- Si vacancy on Ni/Si-terminated fluorite NiSi2(331), bulk-truncated surface, most stable termination: DFT-r2SCAN (remark: not checked against measurements; this ideal face wouldn't be stable in equilibrium) attempt frequency ν0 (Vineyard) across [-110] 69 THz, magnitude of the imaginary phonon frequency at the diffusion saddle point, across [-110] 2.9 THz
- Sc adatom on the Al-terminated C15 Al2Sc(111) surface, bulk-truncated surface, most stable termination: DFT-r2SCAN (remark: not checked against measurements; uses lower magnetic states in which it wasn't relaxed) harmonic transition state theory attempt frequency 35 THz, absolute value of the transition-state imaginary frequency 1.3 THz
- Al vacancy on Al-terminated D023 Al3Zr(112), bulk-truncated surface, most stable termination: DFT-r2SCAN (remark: not checked against measurements; may include the magnetism of the slab's underside) effective attempt frequency ν* (Vineyard) for migration along [-110] 5.7 THz, modulus of the imaginary normal-mode frequency at the saddle-point configuration, jump along [-110] 2.0 THz
- the Al vacancy on Al/Sc-terminated L12 Al3Sc(211), ideal cut, lowest-energy termination: DFT-r2SCAN (remark: not checked against measurements; a lower path may exist; uses lower magnetic states in which it wasn't relaxed) attempt frequency ν0 (Vineyard) across [01-1] 210 THz, magnitude of the imaginary phonon frequency at the diffusion saddle point, across [01-1] 2.0 THz
- the Si adatom on Si/Zr-terminated CrB-type ZrSi(001), ideal cut: DFT-r2SCAN (remark: not checked against measurements; this ideal face wouldn't be stable in equilibrium) attempt frequency ν0 (Vineyard) across [100] 17 THz, magnitude of the imaginary phonon frequency at the diffusion saddle point, across [100] 4.0 THz
- Au vacancy on Al-terminated fluorite AuAl2(111), bulk-truncated surface, most stable termination: DFT-r2SCAN (remark: not checked against measurements; its lowest form is Al vacancy plus Al on Au's site; a lower path may exist; this ideal face wouldn't be stable in equilibrium) harmonic transition state theory attempt frequency 500 THz, absolute value of the transition-state imaginary frequency 2.1 THz
- calcium adatom on the calcium-terminated (311) face of C15-phase Al2Ca, bulk-truncated surface, most stable termination: DFT-r2SCAN (remark: not checked against measurements; uses lower magnetic states in which it wasn't relaxed; this ideal face wouldn't be stable in equilibrium) effective attempt frequency ν* (Vineyard) for migration along [0-11] 18 THz, modulus of the imaginary normal-mode frequency at the saddle-point configuration, jump along [0-11] 1.0 THz
- Pt adatom on Al/Pt-terminated fluorite PtAl2(110), unreconstructed surface: DFT-r2SCAN (remark: not checked against measurements; this ideal face wouldn't be stable in equilibrium) attempt frequency ν0 (Vineyard) across [-110] 13 THz, magnitude of the imaginary phonon frequency at the diffusion saddle point, across [-110] 1.5 THz